gaseous BF2Br⁻, doublet, anion of: bromodifluoroborane by ωB97X-D3(BJ) (remark: the ion is at best metastable) → harmonic frequency 1 of 6 (lowest to highest) 219 1/cm, harmonic frequency 2 of 6 (lowest to highest) 236 1/cm, harmonic frequency 3 of 6 (lowest to highest) 492 1/cm, harmonic frequency 4 of 6 (lowest to highest) 532 1/cm, harmonic frequency 5 of 6 (lowest to highest) 980 1/cm, harmonic frequency 6 of 6 (lowest to highest) 1126 1/cm
GaN, B–F defect pair (B_{Ga}–F_{N}), charge +2, Cs symmetry, local vibrational mode: the 8th highest of 9, in a phonon gap by DFT-r2SCAN (remark: its lab check passed, but had no case like this) → harmonic vibrational frequency 425 1/cm, mode wavenumber in the harmonic approximation (defect B as B-10 rather than B-11) 428 1/cm
Si0.5Ge0.5(100)-(2×1), with one H on each dimer atom, band of the Si-H stretch of SiH bonded to Ge and two Si (mixed with the Si-H stretch of SiH bonded to two Ge and Si; one mode per cell), 1.2 nm² cell by DFT-PBEsol (remark: one random arrangement of the alloy) → harmonic frequency 2092 1/cm
bare tungsten (110) substrate, band of the up-and-down vibration of H bonded to three W (mixed with the in-plane vibration of H bonded to three W; one mode per cell) at the reacting site before the step Cl* + H* → HCl (earlier: HCl dissociates at a bond to H), 1.1 nm² cell by r2SCAN+rVV10 (remark: such values missed their lab check in r2SCAN+rVV10) → harmonic frequency 1238 1/cm, harmonic wavenumber with deuterium substituted for hydrogen 876 1/cm
low quartz (SiO₂), C–Mg defect pair (C_{O}–Mg_{Si}), charge +1, C1 symmetry, local vibrational mode: the only one, mainly a stretch of O-C by RPBE at r2SCAN's lattice (remark: its lab check passed, but had no case like this; may lie within the host's longitudinal optical band) → harmonic vibrational frequency (72-site supercell, single k-point) 1240 1/cm
(0001)-oriented β-Si₃N₄ with 6.0 NH₂ and 6.0 NH surface species per nm², band of the bend of CH bonded to two C and Hf (the 5th highest in wavenumber of 5 such; 5 modes per cell) at the reacting site after the step N-H* + Hf(MeCp)2Me(OMe) → N-Hf(MeCp)2(OMe)* + CH4, 1.5 nm² cell by rev-vdW-DF2 (remark: such values missed their lab check in r2SCAN+rVV10; the product may have lower forms) → harmonic vibrational frequency (intensity-weighted average) 789 1/cm
cubic (zinc-blende) ZnS(110) with H₂S adsorbed two-thirds molecularly and one-third dissociatively as SH and H, at one molecule per surface Zn site, band of the S-H stretch of SH2 bonded to Zn (the 2nd highest in wavenumber of 6 such; 3 modes per cell), 1.2 nm² cell by r2SCAN+rVV10 → harmonic vibrational frequency (intensity-weighted average) 2431 1/cm, band position with Morse anharmonic correction 2284 1/cm, harmonic wavenumber with deuterium substituted for hydrogen 1746 1/cm
gaseous ZrH3⁺, singlet, cation of: zirconium trihydride by ωB97X-D3(BJ) → harmonic frequency 1 of 6 (lowest to highest) 421 1/cm, harmonic frequency 2 of 6 (lowest to highest) 540 1/cm, harmonic frequency 3 of 6 (lowest to highest) 540 1/cm, harmonic frequency 4 of 6 (lowest to highest) 1863 1/cm, harmonic frequency 5 of 6 (lowest to highest) 1863 1/cm, harmonic frequency 6 of 6 (lowest to highest) 1899 1/cm
diamond cubic Si (space group Fd-3m), C on Si's site next to interstitial F, charge +1, C1 but nearly Cs symmetry, local vibrational mode: the highest of 4, mainly a stretch of Si-C by RPBE at r2SCAN's lattice → harmonic vibrational frequency (64-site supercell, single k-point) 644 1/cm
hydroxylated monoclinic HfO2(-111), with 2.3 terminal OH and 2.3 bridging OH per nm², band of the Hf-O stretch of OH bonded to Hf (one mode per cell) at the reacting site before the step O-H* + MoO2Cl2 → O-MoO2Cl* + HCl, 1.3 nm² cell by DFT-PBEsol (remark: such values missed their lab check in r2SCAN+rVV10; less sure, as it couples to atoms that were held) → harmonic frequency 513 1/cm
hydroxylated MgO(111), with 13.1 bridging OH per nm², band of the symmetric Hf-Cl stretch of Cl bonded to Hf (mixed with the motion of the slab's own bonds; one mode per cell) at the reacting site after the step O-H* + HfCl4 → O-HfCl3* + HCl, 0.9 nm² cell by rev-vdW-DF2 (remark: such values missed their lab check in r2SCAN+rVV10; the product may have lower forms; less sure, as it couples to atoms that were held) → harmonic frequency 311 1/cm
hydroxylated α-Al₂O₃(0001) surface with 15.3 bridging OH groups per nm², band of the Al-O stretch of OH bonded to two Al (mixed with the bend of OH bonded to two Al; motion of the slab's own bonds; the higher in wavenumber of 2 such; one mode per cell) at the reacting site after the step O-H* + MoOCl4 → O-MoOCl3* + HCl, 1.4 nm² cell by r2SCAN+rVV10 (remark: such values missed their lab check in r2SCAN+rVV10; the product may have lower forms; less sure, as it couples to atoms that were held) → harmonic frequency 723 1/cm